{"compound": "vanadium antimonate", "space_group": "I41md, tetragonal", "method": "r2SCAN shifted to the HSE06 gap", "ordinary refractive index at 589 nm": 2.58, "refractive index n in the crystallographic c direction at λ = 589 nm": 2.43}
{"compound": "Lu2MnO2Se2", "space_group": "P-4m2", "method": "r2SCAN shifted to the HSE06 gap", "ordinary refractive index at 589 nm": 2.61, "refractive index n in the crystallographic c direction at λ = 589 nm": 2.49}
{"compound": "C3H9Al3NO14P3", "space_group": "Cc", "method": "r2SCAN+rVV10 shifted to the HSE06 gap", "index of refraction for b-polarized light (589 nm)": 1.53, "n(589 nm) at 15° from the a axis": 1.55, "n at 589 nm along the indicatrix axis 21° from the crystallographic c axis": 1.58}
{"compound": "SrCa3IrO6", "space_group": "C2, monoclinic", "method": "r2SCAN shifted to the HSE06 gap", "index of refraction for b-polarized light (589 nm)": 1.51, "refractive index at 589 nm nearly normal to the ab plane": 1.59, "n(589 nm) at 3° from the a axis": 2.32}
{"compound": "BiScS3", "space_group": "R3c, rhombohedral", "method": "r2SCAN shifted to the HSE06 gap + spin-orbit coupling", "ordinary refractive index at 589 nm": 3.77, "refractive index n in the crystallographic c direction at λ = 589 nm": 3.54}
{"compound": "Na2Pt(BO3)2", "space_group": "R-3, rhombohedral", "method": "r2SCAN shifted to the HSE06 gap", "ordinary refractive index at 589 nm": 2.11, "refractive index n in the crystallographic c direction at λ = 589 nm": 1.87}
{"compound": "C15H19NO4", "space_group": "P-1", "method": "r2SCAN+rVV10 shifted to the HSE06 gap", "refractive index at 589 nm for light polarized at 38° to b": 1.58, "principal refractive index at 589 nm (axis close to the bc-plane normal)": 1.79, "n at 589 nm along the indicatrix axis 29° from the crystallographic c axis": 1.87}
{"compound": "Cs2CoPt2Se4", "space_group": "Fmmm", "method": "r2SCAN+rVV10 shifted to the HSE06 gap", "refractive index n_a at 589 nm": 3.06, "index of refraction for b-polarized light (589 nm)": 2.94, "refractive index n in the crystallographic c direction at λ = 589 nm": 2.84}
{"compound": "CsK4I5", "space_group": "Immm", "method": "r2SCAN+rVV10 shifted to the HSE06 gap", "refractive index n_a at 589 nm": 1.75, "index of refraction for b-polarized light (589 nm)": 1.76, "refractive index n in the crystallographic c direction at λ = 589 nm": 1.76}
{"compound": "Sr6ScCr(BO3)6", "space_group": "R-3, rhombohedral", "method": "r2SCAN+U shifted to the HSE06 gap", "ordinary refractive index at 589 nm": 1.75, "refractive index n in the crystallographic c direction at λ = 589 nm": 1.77}
{"compound": "MnTiMoO6", "space_group": "P42nm, tetragonal", "method": "r2SCAN+U shifted to the HSE06 gap", "ordinary refractive index at 589 nm": 3.15, "refractive index n in the crystallographic c direction at λ = 589 nm": 2.20}
{"compound": "Bi4MgS7", "space_group": "Cm", "method": "r2SCAN+rVV10 shifted to the HSE06 gap", "refractive index along c* at a wavelength of 589 nm": 3.62, "refractive index n_a at 589 nm": 3.95, "index of refraction for b-polarized light (589 nm)": 4.38}
{"compound": "NaBaPdH3", "space_group": "P63/mmc, hexagonal", "method": "r2SCAN shifted to the HSE06 gap", "ordinary refractive index at 589 nm": 2.40, "refractive index n in the crystallographic c direction at λ = 589 nm": 2.69}
{"compound": "ZnBeSe2", "space_group": "Cm, monoclinic", "method": "r2SCAN shifted to the HSE06 gap", "index of refraction for b-polarized light (589 nm)": 2.48, "n(589 nm) at 31° from the a axis": 2.51, "n at 589 nm along the indicatrix axis 58° from the crystallographic c axis": 2.53}
{"compound": "CaBiTaO5", "space_group": "Pbca, orthorhombic", "method": "r2SCAN shifted to the HSE06 gap", "refractive index n_a at 589 nm": 2.16, "index of refraction for b-polarized light (589 nm)": 2.16, "refractive index n in the crystallographic c direction at λ = 589 nm": 2.14}
{"compound": "RuGe4P4", "space_group": "P1, triclinic", "method": "r2SCAN shifted to the HSE06 gap", "n at 589 nm along the indicatrix axis 25° from the crystallographic c axis": 4.19, "refractive index at 589 nm for light polarized at 48° to b": 4.37, "refractive index at 589 nm for light polarized at 42° to b": 4.50}